| Compound | Symmetry | Theory | Result |
|---|---|---|---|
| Au$_{3}$Lu | Pmmn, orthorhombic | r2SCAN meta-GGA | 5d orbital population per Lu atom (occupied states) 2.4; mean energy of the filled lutetium 5d states measured from the Fermi level -3.42 eV; 4f orbital population per Lu atom (occupied states) 14; mean energy of the filled lutetium 4f states measured from the Fermi level -5.15 eV; 5d orbital population per Au atom (occupied states) 9.6; mean energy of the filled gold 5d states measured from the Fermi level -4.75 eV |
| Ga$_{5}$IrCo$_{4}$ | P4/mmm, tetragonal | r2SCAN meta-GGA | 3d orbital population per Co atom (occupied states) 8.0; mean energy of the filled cobalt 3d states measured from the Fermi level -1.84 eV; 5d orbital population per Ir atom (occupied states) 8.1; mean energy of the filled iridium 5d states measured from the Fermi level -3.39 eV; 4s orbital population per Ga atom (occupied states) 1.0; mean energy of the filled gallium 4s states measured from the Fermi level -7.98 eV |
| Sn$_{2}$CsCl$_{5}$ | I4/mcm, tetragonal | r²SCAN+rVV10 | 5p orbital population per Cs atom (occupied states) 6.0; Cs 5p-band center vs. VBM (occupied states) -6.54 eV; 5s orbital population per Sn atom (occupied states) 1.9; Sn 5s-band center vs. VBM (occupied states) -4.21 eV; 5p orbital population per Sn atom (occupied states) 1.4; 3p orbital population per Cl atom (occupied states) 5.5 |
| Au5In2Ge | P1 | r2SCAN meta-GGA | 4s orbital population per Ge atom (occupied states) 1.8; mean energy of the filled germanium 4s states measured from the Fermi level -7.96 eV; 4p orbital population per Ge atom (occupied states) 2.6; mean energy of the filled germanium 4p states measured from the Fermi level -3.81 eV |
| Au$_{3}$Ta | P-6m2, hexagonal | r2SCAN meta-GGA | 5d orbital population per Ta atom (occupied states) 4.0; mean energy of the filled tantalum 5d states measured from the Fermi level -2.59 eV; 5d orbital population per Au atom (occupied states) 9.7; mean energy of the filled gold 5d states measured from the Fermi level -4.72 eV |
| Ir$_{2}$Si | Pnma, orthorhombic | r2SCAN meta-GGA | 5d orbital population per Ir atom (occupied states) 8.0; mean energy of the filled iridium 5d states measured from the Fermi level -3.77 eV; 3p orbital population per Si atom (occupied states) 2.7; mean energy of the filled silicon 3p states measured from the Fermi level -5.72 eV |
| Rb6Au2OCl2 | C2/m | r²SCAN+rVV10 | 4p orbital population per Rb atom (occupied states) 6.0; Rb 4p-band center vs. VBM (occupied states) -11.06 eV; 5d orbital population per Au atom (occupied states) 10; Au 5d-band center vs. VBM (occupied states) -2.51 eV; 2p orbital population per O atom (occupied states) 5.4; O 2p-band center vs. VBM (occupied states) -0.05 eV |
| Sc4NiRu2In | R-3m | r2SCAN meta-GGA | 3d orbital population per Sc atom (occupied states) 1.8; mean energy of the filled scandium 3d states measured from the Fermi level -2.03 eV; 3d orbital population per Ni atom (occupied states) 8.8; mean energy of the filled nickel 3d states measured from the Fermi level -2.07 eV; 4d orbital population per Ru atom (occupied states) 7.5; mean energy of the filled ruthenium 4d states measured from the Fermi level -2.06 eV |
| La3CoGa3Sn2 | P-62m | r2SCAN meta-GGA | 5p orbital population per Sn atom (occupied states) 2.7; mean energy of the filled tin 5p states measured from the Fermi level -1.92 eV |
| BiFe$_{3}$Y$_{3}$ | P6$_{3}$/m, hexagonal | r2SCAN meta-GGA | 4d orbital population per Y atom (occupied states) 2.1; mean energy of the filled yttrium 4d states measured from the Fermi level -1.73 eV; 3d orbital population per Fe atom (occupied states) 6.7; mean energy of the filled iron 3d states measured from the Fermi level -2.53 eV; 6s orbital population per Bi atom (occupied states) 1.6; mean energy of the filled bismuth 6s states measured from the Fermi level -11.12 eV |
| Y$_{4}$CI$_{5}$ | C2/m, monoclinic | r²SCAN+rVV10 | 4d orbital population per Y atom (occupied states) 2.1; 2p orbital population per C atom (occupied states) 3.3; mean energy of the filled carbon 2p states measured from the Fermi level -2.55 eV; 5p orbital population per I atom (occupied states) 5.2; mean energy of the filled iodine 5p states measured from the Fermi level -4.61 eV |
| C16H12Br2CuN8 | P-1 | r²SCAN+rVV10 | 1s orbital population per H atom (occupied states) 0.7; H 1s-band center vs. VBM (occupied states) -6.20 eV; 4p orbital population per Br atom (occupied states) 5.6; Br 4p-band center vs. VBM (occupied states) -1.24 eV |